Calculated properties

rock-salt NbC (space group Fm-3m) | TASK (remark: not checked against measurements) | Fermi surface area (both spin channels included): 42.7 Å⁻² | ⟨v_F⟩: 9.07 ×10⁵ m/s | density of states at the Fermi level: 0.332 states/(eV atom)
gas-phase reaction V(OH)4 → V(OH)3 + OH | ωB97M-V//PBE0-D3(BJ) in PySCF (remark: not checked against measurements) | bond-breaking enthalpy at 298 K: 362.0 kJ/mol
am-In₂O₃, O atom (bonded to 3 In; to 4 In without the defect; 3.16 Å from the defect) at an O vacancy (charge +2; the missing O was bonded to 3 In; nearest metals In at 2.1 Å, In at 2.5 Å, In at 3.3 Å, In at 3.4 Å and In at 3.5 Å) | LAK on r²SCAN geometries (remark: such values missed their lab check; a learned potential made the glass; includes a lasting rearrangement of the glass) | oxygen-17 quadrupolar coupling C_Q: -2.78 MHz
monoclinic zirconium oxide, substitutional Rh on the Zr site (Rh(Zr)), M_tot = 2 μ_B at q = +1, M_tot = 1 μ_B at q = 0 | HSE | ΔQ (+1/0): 2.10 amu^½ Å | peak atomic displacement for the +1/0 charge-state pair: 0.19 Å
bare Mo(110) versus hydroxylated monoclinic ZrO₂(1̄11), with 4.5 bridging OH per nm², initial uptake of MoO2Cl2 after the inhibitor 3-hexyne (100 Pa; a full layer wherever it stays), precursor partial pressure 10 Pa | transition-state theory on rev-vdW-DF2//r²SCAN+rVV10 (no better than guessing on published processes) (remark: this method missed its lab check on sticking probabilities; first steps on ideal surfaces, not a film's selectivity; this approach missed its lab check on selectivity; uptake on Mo(110) is rough; uptake on ZrO2 is rough) | log10 uptake rate on Mo(110) minus log10 uptake rate on ZrO₂ at 250 °C: -7.7 | log10 uptake rate on Mo(110) minus log10 uptake rate on ZrO₂ at 400 °C: -7.1 | log10 uptake rate on Mo(110) minus log10 uptake rate on ZrO₂ at 550 °C: -6.6
gaseous Ga(allyl)Me2⁻, doublet, anion of: (allyl)dimethylgallium | ωB97X-D3(BJ) | min. Ga-C distance (centre to ligand): 2.034 Å | longest center-to-ligand Ga–C distance: 3.742 Å | θ(C–Ga–C): 111 ° | smallest C-Ga-allyl angle: 91 degrees | largest C-Ga-allyl angle: 98 degrees
excess Cu atom in non-crystalline Si₂N₂O, q = +1, cell-to-cell mean | PBEsol on r²SCAN geometries (remark: not checked against measurements; a learned potential made the glass; the guest binds to a flaw of the glass in some cells) | barrier to diffuse 10 Å from its lowest-energy site: 1.80 eV
aluminium nitride, substitutional As on the Al site (As(Al)), 1×10²⁰ cm⁻³ defects in the -2 charge state, As displaced from the lattice site on relaxation, without phonon–carrier scattering | HSE06 (partly with r²SCAN force constants) + T-matrix and Boltzmann transport (remark: the same calculation in r2SCAN missed its lab check on dopants that give free carriers; the defect's scattering is probably a little low; from a small supercell, whose images affect the defect strongly) | in-plane (⊥ c) lattice thermal conductivity at 300 K: 90.3 W/(m K) | lattice thermal conductivity along the c axis at 300 K: 96.0 W/(m K)